First-principles data

| formula | space group | method | remark | Ba2CdAs2–Ba2CdP2 mixing energy (Ibam endmembers as reference) [meV/atom] |
|---|---|---|---|---|
| monoclinic Ba4Cd2As3P | Cm | PBEsol+D3(BJ) | doubtful: it includes the strain energy of another functional's geometry | 1.235 |